{"compound": "ZrNiGeAs", "space_group": "P4/nmm", "system": "at 8 GPa", "method": "r2SCAN", "net magnetization [Bohr magnetons per atom]": 0.1}
{"compound": "VSnTiS6", "space_group": "P-31c", "method": "rev-vdW-DF2", "net magnetization [Bohr magnetons per atom]": 0.0}
{"compound": "Pt6MoNb", "space_group": "P4/mmm", "system": "-1.5% biaxial strain in the (001) plane, other dimensions held", "method": "PBEsol", "net magnetization [Bohr magnetons per atom]": 0.3}
{"compound": "Pt9MnSc2", "space_group": "P4/mmm", "method": "PBEsol", "net magnetization [Bohr magnetons per atom]": 0.3}
{"compound": "Na2ScRuO6", "space_group": "P4/mmm", "system": "P4/mmm order with 33% unlike pairs", "method": "PBEsol", "net magnetization [Bohr magnetons per atom]": 0.0}
{"compound": "NiAg2CuO4", "space_group": "P2/m", "system": "+1% biaxial strain in the (001) plane, other dimensions held", "method": "PBEsol", "net magnetization [Bohr magnetons per atom]": 0.1}
{"compound": "NiPt4Fe5", "space_group": "Pmmm", "method": "r2SCAN", "net magnetization [Bohr magnetons per atom]": 1.8}
{"compound": "Co4MoTi3", "space_group": "R-3m", "method": "PBEsol", "net magnetization [Bohr magnetons per atom]": 0.6}
{"compound": "GaCoRuMn", "space_group": "R3m", "system": "on the lattice of MnRuIrGa", "method": "r2SCAN", "remark": "doubtful", "net magnetization [Bohr magnetons per atom]": 0.0}
{"compound": "PdMnSeS3", "space_group": "Cm", "method": "rev-vdW-DF2", "net magnetization [Bohr magnetons per atom]": 0.4}
{"compound": "Ti4Pd3Au", "space_group": "Pm", "method": "HSE06", "net magnetization [Bohr magnetons per atom]": 0.4}
{"compound": "TaNbMn2Ni4", "space_group": "P4/mmm", "system": "+1% uniaxial strain along [001]", "method": "PBEsol", "net magnetization [Bohr magnetons per atom]": 0.6}
{"compound": "SnCoCu2S4", "space_group": "Fmm2", "system": "-3% uniaxial strain along [010]", "method": "HSE06", "net magnetization [Bohr magnetons per atom]": 0.0}
{"compound": "V2Bi5O12", "space_group": "C2/m", "system": "spins ferromagnetic", "method": "r2SCAN", "net magnetization [Bohr magnetons per atom]": 0.1}
{"compound": "Co2NbGe", "space_group": "Fm-3m", "method": "PBEsol", "net magnetization [Bohr magnetons per atom]": 0.4}
{"compound": "IrCoRu6", "space_group": "Pm-3", "method": "PBEsol", "net magnetization [Bohr magnetons per atom]": 0.1}